ωB97M-V/C-PCM//B3LYP-D4 run on aqueous-phase silicon–carbon bond oxidation of SiF3-CH3 (a model cluster for a low-dielectric-constant organosilicate) with H2SO5 as the oxidant, multi-step oxidation pathway, 3 extra explicit waters, 1 mol L⁻¹ pre-associated etchant (remark: this method missed its lab check; the change with temperature is unreliable; B3LYP-D4 and ωB97M-V disagree, so the saddle may be misplaced; probably too high, as this functional overestimates saddles with a long O-O bond) finished: log10 k (Eyring, per bond, k in s⁻¹, 80 °C, 1 M preassociated etchant) = -15.4, log10 k (Eyring, per bond, k in s⁻¹, 130 °C, 1 M preassociated etchant) = -13.1
r²SCAN-D4/SMD//B3LYP-D4 run on the aqueous cleavage of the Si-Si bond of Si(SiH3)2(OH)-SiH3 (a cluster model of silicon) by F⁻ with NH4⁺, 3 further explicit waters, etchant at 1 mol/L, its parts already together, associative path (remark: this method missed its lab check; the change with temperature is unreliable) finished: log10 k (Eyring, per bond, k in s⁻¹, 80 °C, 1 M preassociated etchant) = 1.1
PBE0-D3(BJ)/SMD//B3LYP-D4 run on the aqueous cleavage of the In-Sb bond of InCl2(H2O)-SbH2 (a cluster model of InSb) by OH⁻, 3 further explicit waters, etchant at 1 mol/L, hydrolysis (remark: this method missed its lab check; the change with temperature is unreliable; the metal has fewer neighbors than in many solids, so may react far more easily than its film; the metal may hold too few waters; ωB97M-V's barriers on metals are below measured ones) finished: log10 of the pseudo-first-order Eyring rate constant per bond in s⁻¹ at 80 °C and 1 mol/L etchant = -6.1
ωB97M-V/C-PCM//B3LYP-D4 run on Ge–H oxidation in Ge(SiH3)F2–H (SiGe cluster model) by H2O2(aq), reactants plus 3 explicit H2O, etchant conc. 1 M, multistep oxidative route (remark: this method missed its lab check; the change with temperature is unreliable; probably too high, as this functional overestimates saddles with a long O-O bond; ωB97M-V's barriers for Ge and SiGe are far above those from measured etch rates) finished: log10 of the pseudo-first-order Eyring rate constant per bond in s⁻¹ at 80 °C and 1 mol/L etchant = -8.2
ωB97M-V/C-PCM//B3LYP-D4 run on Si–O bond breaking mediated by two HF in the SiO2 model compound Si(OSiH3)2F-OSiH3 in water, 3 additional explicit water molecules, 1 M preassociated etchant, associative pathway (remark: this method missed its lab check; the change with temperature is unreliable) finished: log10 k (Eyring, per bond, k in s⁻¹, 80 °C, 1 M preassociated etchant) = 0.0
r²SCAN-D4/SMD//B3LYP-D4 run on aqueous-phase scission of the germanium–oxygen bond in GeF3-OGe(OH)3 (a molecular model for GeO2) by H3PO4, 3 additional explicit H₂O, etchant at 1 mol L⁻¹, associative reaction path (remark: this method missed its lab check; the change with temperature is unreliable) finished: log10 of the pseudo-first-order Eyring rate constant per bond in s⁻¹ at 80 °C and 1 mol/L etchant = 6.0, log10 of the pseudo-first-order Eyring rate constant per bond in s⁻¹ at 160 °C and 1 mol/L etchant = 7.2
PBE0-D3(BJ)/SMD//B3LYP-D4 run on aqueous acid attack by H3O⁺ on cluster-modeled SiBN (Si(OH)3-NHBH2) with hydrolytic Si-N bond rupture, 3 additional explicit H₂O, etchant at 1 mol L⁻¹, associative reaction path (remark: this method missed its lab check; the change with temperature is unreliable; probably too high, as the hydronium must stay beside the bond; ωB97M-V's Si-N barriers are far below those from measured etch rates) finished: log10 of the pseudo-first-order Eyring rate constant per bond in s⁻¹ at 80 °C and 1 mol/L etchant = -2.6, log10 of the pseudo-first-order Eyring rate constant per bond in s⁻¹ at 160 °C and 1 mol/L etchant = -1.3
PBE0-D3(BJ)/SMD//B3LYP-D4 run on aqueous reaction of HF with Sn(OH)3-NHSn(OH)3 (a model cluster for the oxidised surface of tin nitride) that breaks the Sn–N bond, 3 additional explicit waters, etchant concentration 1 mol/L, via initial coordination of the entering group to the metal (remark: this method missed its lab check; the change with temperature is unreliable; the metal has fewer neighbors than in many solids, so may react far more easily than its film; the metal may hold too few waters; ωB97M-V's barriers on metals are below measured ones; forms with a further bridge, which can be much lower, were left out) finished: log10 of the pseudo-first-order Eyring rate constant per bond in s⁻¹ at 80 °C and 1 mol/L etchant = 4.9
PBE0-D3(BJ)/SMD//B3LYP-D4 run on Ge–H bond scission by HF(aq) in the GeH(SiH3)2–H cluster model of SiGe, 3 extra explicit H2O, [etchant] = 1 M, direct route, no adduct (remark: this method missed its lab check; the change with temperature is unreliable; ωB97M-V's barriers for Ge and SiGe are far above those from measured etch rates) finished: log10 of the pseudo-first-order Eyring rate constant per bond in s⁻¹ at 80 °C and 1 mol/L etchant = -9.8
ωB97M-V/C-PCM//B3LYP-D4 run on Si-Ge bond breaking by F⁻(aq) in SiGe modeled as a Si(GeH3)2F-GeH3 cluster, 3 additional explicit H₂O, etchant at 1 mol L⁻¹, associative reaction path (remark: this method missed its lab check; the change with temperature is unreliable; ωB97M-V's barriers for Ge and SiGe are far above those from measured etch rates) finished: log10 of the pseudo-first-order Eyring rate constant per bond in s⁻¹ at 80 °C and 1 mol/L etchant = 5.3
LC-ωPBE-D3(BJ)/SMD//B3LYP-D4 run on reaction of liquid water with Ge(SiH3)F2-H (a cluster model of SiGe) that breaks the Ge-H bond, +3 explicit H2O, pure H2O, associative (remark: this method missed its lab check; the change with temperature is unreliable; ωB97M-V's barriers for Ge and SiGe are far above those from measured etch rates) finished: log10 of the pseudo-first-order Eyring rate constant per bond in s⁻¹ at 80 °C in pure water = -6.4, log10 of the pseudo-first-order Eyring rate constant per bond in s⁻¹ at 160 °C in pure water = -4.3
LC-ωPBE-D3(BJ)/SMD//B3LYP-D4 run on wet-etch step in which aqueous F⁻ with NH4⁺ cleaves the Si-Si bond of Si(SiH3)F2-SiH3 (cluster model of Si), 3 additional explicit water molecules, 1 M preassociated etchant, associative pathway (remark: this method missed its lab check; the change with temperature is unreliable) finished: log10 k (Eyring, per bond, k in s⁻¹, 80 °C, 1 M preassociated etchant) = 0.4
ωB97M-V/C-PCM//B3LYP-D4 run on the aqueous cleavage of the Si-N bond of Si(OH)3-NH2 (a cluster model of silicon nitride) by acid hydrolysis with H3O⁺, 2 further explicit waters, etchant at 1 mol/L, associative path (remark: this method missed its lab check; the change with temperature is unreliable; ωB97M-V's Si-N barriers are far below those from measured etch rates) finished: log10 of the pseudo-first-order Eyring rate constant per bond in s⁻¹ at 80 °C and 1 mol/L etchant = 7.6, log10 of the pseudo-first-order Eyring rate constant per bond in s⁻¹ at 160 °C and 1 mol/L etchant = 8.7
PBE0-D3(BJ)/SMD//B3LYP-D4 run on aqueous Ge(OSiH3)2(SiH3)-SiH3 + HO2⁻ reaction (oxidation at the Ge–Si bond, cluster model of SiGe under native oxide), reactants plus 3 explicit H2O, etchant conc. 1 M, multistep oxidative route (remark: this method missed its lab check; the change with temperature is unreliable; ωB97M-V's barriers for Ge and SiGe are far above those from measured etch rates) finished: log10 of the pseudo-first-order Eyring rate constant per bond in s⁻¹ at 80 °C and 1 mol/L etchant = 7.2
PBE0-D3(BJ)/SMD//B3LYP-D4 run on the aqueous cleavage of the Si-O bond of Si(OH)2-O in the ring Si(OH)2O(Si(OH)2O)3 (a cluster model of SiO2) by OH⁻, 3 further explicit waters, etchant at 1 mol/L, associative path (remark: this method missed its lab check; the change with temperature is unreliable) finished: log10 of the pseudo-first-order Eyring rate constant per bond in s⁻¹ at 80 °C and 1 mol/L etchant = 3.8
PBE0-D3(BJ)/SMD//B3LYP-D4 run on cleavage of the Ge–H bond in the GeH(SiH3)(OH)–H cluster model of SiGe by OH⁻ in aqueous solution, 3 additional explicit H₂O, etchant at 1 mol L⁻¹, associative reaction path (remark: this method missed its lab check; the change with temperature is unreliable; rough, as its top isn't a saddle; ωB97M-V's barriers for Ge and SiGe are far above those from measured etch rates) finished: log10 of the pseudo-first-order Eyring rate constant per bond in s⁻¹ at 80 °C and 1 mol/L etchant = -3.6
LC-ωPBE-D3(BJ)/SMD//B3LYP-D4 run on reaction of HBr with Ge(OH)3–OSiH3 (model compound for oxidized SiGe) that cleaves the Ge–O linkage in aqueous solution, 3 additional explicit water molecules, 1 M preassociated etchant, associative pathway (remark: this method missed its lab check; the change with temperature is unreliable) finished: log10 k (Eyring, per bond, k in s⁻¹, 80 °C, 1 M preassociated etchant) = 3.8
ωB97M-V/C-PCM//B3LYP-D4 run on Ge–H bond scission by HF(aq) in the GeH(SiH3)(OH)–H cluster model of SiGe, 3 additional explicit H₂O, etchant at 1 mol L⁻¹, associative reaction path (remark: this method missed its lab check; the change with temperature is unreliable; ωB97M-V's barriers for Ge and SiGe are far above those from measured etch rates) finished: log10 of the pseudo-first-order Eyring rate constant per bond in s⁻¹ at 80 °C and 1 mol/L etchant = -8.1
DLPNO-CCSD(T)/CBS//B3LYP-D4 plus ωB97M-V/SMD solvation run on the aqueous cleavage of the B-O bond of B(OH)2-OPO(OH)2 (a cluster model of borophosphosilicate glass) by water, 3 further explicit waters, in pure water, associative path (remark: this method missed its lab check; the change with temperature is unreliable) finished: log10 of the pseudo-first-order Eyring rate constant per bond in s⁻¹ at 80 °C in pure water = 9.2, log10 of the pseudo-first-order Eyring rate constant per bond in s⁻¹ at 160 °C in pure water = 8.2
PBE0-D3(BJ)/SMD//B3LYP-D4 run on aqueous cleavage of the Si-O bond of Si(OH)3-OAs(OH)2 (a cluster model of arsenic-doped oxide) by HF with H3O⁺, 3 additional explicit water molecules, 1 M preassociated etchant, associative pathway (remark: this method missed its lab check; the change with temperature is unreliable) finished: log10 k (Eyring, per bond, k in s⁻¹, 80 °C, 1 M preassociated etchant) = 3.5
r²SCAN-D4/SMD//B3LYP-D4 run on aqueous oxidation of the Si-Si bond of SiF-Si across the dimer of a nine-atom cage cut from Si(100) and capped with H (a cluster model of silicon) by H2O2, reactants plus 3 explicit H2O, etchant conc. 1 M, multistep oxidative route (remark: this method missed its lab check; the change with temperature is unreliable) finished: log10 of the pseudo-first-order Eyring rate constant per bond in s⁻¹ at 80 °C and 1 mol/L etchant = 4.0
LC-ωPBE-D3(BJ)/SMD//B3LYP-D4 run on the aqueous cleavage of the Si-O bond of Si(OSiH3)2F-OSiH3 (a cluster model of SiO2) by acid hydrolysis with H3O⁺, 3 further explicit waters, etchant at 1 mol/L, associative path (remark: this method missed its lab check; the change with temperature is unreliable; probably too high, as the hydronium must stay beside the bond) finished: log10 of the pseudo-first-order Eyring rate constant per bond in s⁻¹ at 80 °C and 1 mol/L etchant = -3.9, log10 of the pseudo-first-order Eyring rate constant per bond in s⁻¹ at 160 °C and 1 mol/L etchant = -2.6
LC-ωPBE-D3(BJ)/SMD//B3LYP-D4 run on the aqueous cleavage of the Si-N bond of SiF3-N(SiH3)2 (a cluster model of silicon nitride) by water (helped by H3PO4), 3 further explicit waters, etchant at 1 mol/L, associative path (remark: this method missed its lab check; the change with temperature is unreliable; a lower path may exist; ωB97M-V's Si-N barriers are far below those from measured etch rates) finished: log10 of the pseudo-first-order Eyring rate constant per bond in s⁻¹ at 80 °C and 1 mol/L etchant = 5.7, log10 of the pseudo-first-order Eyring rate constant per bond in s⁻¹ at 160 °C and 1 mol/L etchant = 5.0
r²SCAN-D4/SMD//B3LYP-D4 run on Si-Si bond-breaking attack of HF2⁻(aq) on the SiH(SiH3)2-SiH3 cluster model of silicon, 3 additional explicit H₂O, etchant at 1 mol L⁻¹, associative reaction path (remark: this method missed its lab check; the change with temperature is unreliable) finished: log10 of the pseudo-first-order Eyring rate constant per bond in s⁻¹ at 80 °C and 1 mol/L etchant = -5.1